Calculated properties

Within PBEsol ΔSCF on r2SCAN+rVV10 geometries, a surface Pt atom (bonded to 9 Pt, and to 2 C of the adsorbate; 0.1 Å above the adsorbate-free surface's top heavy atom; one of 2 alike) beside intact adsorbed pyridine on bare Pt(111) (coverage 0.94 per nm²) (remark: its lab check passed, but had no case like this) is found to have an EB(Pt 4f7/2) (EF = 0, calibrated to one experimental line) of 71.53 eV and a binding energy offset of the platinum 4f7/2 photoemission peak from the substrate's own peak of 0.47 eV. A Pt atom (bonded to 8 C) of intact adsorbed Pt(MeCp)Me3 on bare monoclinic HfO2(-111) (coverage 0.76 per nm²) was studied in HSE06 ΔSCF on r2SCAN+rVV10 geometries (remark: its lab check passed, but had no case like this; its calibration, in a metal, may not carry over; less sure for a transition metal in a compound), where its Pt 4f7/2 core ionization energy (relative to the vacuum level of the surface with no adsorbate, calibrated using one experimental peak) equals 79.08 eV.